DFT results

According to PET-OMat-S (machine-learned potential), v(Ga)⁰ (site 3 of 4) in As4Ga4HgS (No. 8) (30-atom simulation cell, with respect to the elemental phases) has a defect formation energy of 3.15 eV. At the DFT (PBEsol) level, Pd(Sn)⁰ in Cu2PdSn (No. 31) (32-atom simulation cell) shows an electronic DOS in a window of about ±0.4 eV centered on the Fermi energy of 0.375 states/eV per atom. At the SCAN+rVV10 level, v(Cl)⁰ (2-fold site) in a sheet of Cl3LiZn (40-atom simulation cell) shows a calculated maximum gap around the Fermi energy of 1.913 eV and a calculated E_gap (HOMO-LUMO) of 1.262 eV. At the SCAN+rVV10 level, a neutral Mo vacancy in Ta2MoN3 (P-62m) (36-atom cell, from the pure elements) (remark: doubtful: it includes the strain energy of another functional's geometry) shows a defect formation energy of 0.33 eV. According to hybrid DFT (HSE06), the (001) surface of TiVO4 (Pmma) (9.4 Å film) (remark: doubtful) has a calculated band gap of 0.52 eV. At the DFT (PBEsol) level, CaRb2Se4Zn2 (No. 12) shows a softest optical mode frequency at q = 0 (negative if unstable) of 55.87 cm-1. According to PBEsol+DMFT, Ruddlesden–Popper bilayer strontium ruthenate (No. 68) has a maximum PM-phase persistent d-shell moment of 1.250 Bohr magnetons and a maximum instantaneous local moment of a d shell of 1.867 Bohr magnetons. At the PET-OMat-S (machine-learned potential) level, a neutral Cu vacancy in Ba2IrCu (R3m) (28-atom cell, from the pure elements) shows a defect formation energy of 0.67 eV. According to DFT (PBEsol), S substituting for N (site 2 of 5) in In3Ga2N5 (Cm) (1 in 15) (remark: doubtful) has a substitution energy E_sub of 0.39 eV. According to hybrid DFT (HSE06), a (001) film of Ti2NbGe6 (about 14 Å thick ({0001} on the underlying hexagonal axes)) has a work function Φ of 4.10 eV. According to DFT (PBEsol), the (110) surface of Au2Yb (No. 139) (film thickness 7.8 Å) (remark: doubtful) has an electronic DOS in a window of about ±0.2 eV centered on the Fermi energy of 4.640 states/eV per atom. According to rMS-RPBEl, CMoV (No. 156) has an electronic DOS in a window of about ±0.4 eV centered on the Fermi energy of 0.490 states/eV per atom. At the DFT (PBEsol) level, Cl4I2Rb2Te (No. 87) shows a K0 of 10 GPa. At the mTASK level, the (10-10) surface of Sc3Pt2Ga3 (P-62m) (6.1 Å film) (remark: doubtful) shows an electronic DOS in a window of about ±0.2 eV centered on the Fermi energy of 0.545 states/eV per atom. According to DFT (r2SCAN), v(Na)⁰ (site 2 of 2) in MnNa2Se4Sn (No. 82) (32-atom simulation cell) (remark: doubtful) has a total spin magnetic moment of the cell of 0.242 Bohr magnetons and a largest atomic spin magnetic moment of 4.323 Bohr magnetons. According to DFT (r2SCAN), v(Sr)⁰ in Br3SbSr3 (No. 221) (28-atom simulation cell) has an average nearest-neighbor outward relaxation at the defect site of 0.111 Å and a maximum host-atom displacement Δr_max of 0.150 Å. At the TM level, vanadium at the Sn position in Sr2SnO4 (strontium orthostannate) (No. 138) (sublattice concentration 1/4) (remark: doubtful: it includes the strain energy of another functional's geometry) shows a substitution energy E_sub of -1.97 eV. At the r²SCAN+SOC level, Pb(Sn) (6-fold site) in As2Se6Sn3 (No. 147) (sublattice concentration 1/9) (remark: doubtful: it includes the strain energy of another functional's geometry) shows a substitution energy E_sub of -0.39 eV. At the hybrid DFT (HSE06) level, a (110) slab of MgPd2Zr (approximately 9 Å thick, with Zn on the outermost Mg sites) shows a calculated band gap of 0.00 eV. According to SCAN+rVV10, the (10-10) surface of KCrS2 (potassium chromium disulfide) (No. 164) (film thickness 12.4 Å) has a magnetic moment per atom of 0.75 μB per atom. According to r²SCAN+rVV10, Co5Mo (No. 167) has an electronic DOS in a window of about ±0.4 eV centered on the Fermi energy of 0.955 states/eV per atom, a spin polarization ratio near the Fermi energy of -48.40 % and a largest atomic spin magnetic moment of 1.699 Bohr magnetons. At the DFT (r2SCAN) level, the (100) surface of AuOY (No. 129) (film thickness 3.8 Å) shows a CBM depth below vacuum of 3.33 eV. According to r²SCAN+rVV10, a neutral As vacancy in AgGeAsO5 (C2/c) (32-atom cell, from the pure elements) (remark: doubtful) has a defect formation energy of 7.96 eV. At the DFT (r2SCAN) level, Se(O) (site 4 of 11) in Bi4O11Ta2 (No. 2) (sublattice concentration 1/22) shows a substitution energy E_sub of 3.48 eV. At the hybrid DFT (HSE06) level, In3PtSc4 (No. 123) shows an electronic DOS in a window of about ±0.4 eV centered on the Fermi energy of 0.558 states/eV per atom. At the hybrid DFT (HSE06) level, Cu substituting for Pd in MgHfPd2 (P63/mmc) (1 in 16) shows a substitution energy E_sub of 1.32 eV. According to HSE06+D3, InGaAl4Se6 (Cm) has a calculated band gap of 2.40 eV. According to DFT (PBEsol), the (11-20) surface of Ir2Rh7 (No. 162) (film thickness 7.0 Å) (remark: doubtful) has an electronic DOS in a window of about ±0.2 eV centered on the Fermi energy of 1.529 states/eV per atom. At the HISS+SOC level, an atomically thin sheet of At2Pb (No. 186) (2-layer) shows a CBM depth below vacuum of 4.45 eV. At the PET-OMat-S+D3(BJ) (machine-learned potential) level, In2AlAs3 (C2) shows a mean atomic volume of 26.4 Å3/atom. According to hybrid DFT (HSE06), BeCdZnTe3 (P3m1) has a mean atomic volume of 28.7 Å3/atom. According to r²SCAN+SOC, AsLaNZn (No. 186) (remark: doubtful: it includes the strain energy of another functional's geometry) has a heat of formation of -0.87 eV atom⁻¹.